Q: What does DFT (r2SCAN) give for Co2PdPt (space group P4/nmm)?
A: The Co–Co nearest-neighbor distance is 2.44 Å, the Co–Pd nearest-neighbor distance is 2.62 Å and the Co–Pt nearest-neighbor distance is 2.65 Å.

Q: What does r2SCAN+rVV10 give for SSeTi (space group P2_1/m)?
A: The CIELAB lightness L* is 69, the redness (a*) is 7, the CIE b* is 19 and the C* value in CIELAB color space is 20.